Within r2SCAN+rVV10, a shorted VN/KNbO3/VN ferroelectric capacitor (tetragonal P4mm film, all layers (001)-oriented) (17 cation planes thick, ending in NbO2, rock-salt VN strained to fit the film, abrupt single-domain model, at the interface that the polarization points away from) (remark: not checked against measurements) is found to have an areal density of Nb(film)–V(electrode) contacts of 25.4 per nm², a length of the shortest contact between niobium in the film and vanadium in the electrode of 3.14 angstrom and an average Nb(film)–V(electrode) contact distance of 3.14 angstrom.